- Os1 Si1 in #221, 0.2 at.% excess Os: RPBE + dilute-defect thermodynamics (remark: the same calculation in r2SCAN missed its lab check on diffusion in compounds; uses lower magnetic states in which it wasn't relaxed) effective activation energy at 300 °C of diffusion by the Os antisite-vacancy pair, formation plus migration 3.16 eV